First-principles data

Formula, Symmetry, Case, Method, Remark, Result
CH4* → CH3* + H* on Ru(0001) precovered with 13.8 CH/nm², -, 1.02 nm² cell, RPBE//rev-vdW-DF2, not checked against measurements, "reaction energy E_rxn, non-interacting separate adsorbates 2.36 eV"
MgO, "Fm-3m, No. 225", "Au at the Mg position (AuMg), charge -1, no free-carrier scattering, 1e20 defects/cm³, 300 K, relaxation-time approximation", HSE06 (partly with r2SCAN force constants) + T-matrix and Boltzmann transport, the same calculation in r2SCAN missed its lab check on dopants that give free carriers; the defect's scattering is probably a little low; may not be converged in the phonon mesh, upper cutoff frequency for 50% of the cumulative phonon thermal conductivity 6.8 THz; MFP below which phonons contribute 50% of the lattice thermal conductivity 24 nm